Calculated properties

Compound & System & Functional & Remark & Co 2p3/2 CLS relative to the substrate component [eV] \\
\hline
clean Co(0001) & surface Co atom (bonded to 9 Co, and to C of the adsorbate; level with the adsorbate-free surface's top heavy atom; one of 2 alike) beside the adsorbed product of the step ZnEt2 → ZnEt* + Et*, adsorbed at an areal density of 1.19/nm² & RPBE ΔSCF on r2SCAN+rVV10 geometries & its lab check passed, but had no case like this; the product may have lower forms; about the mean of a spin-split line & -0.12 \\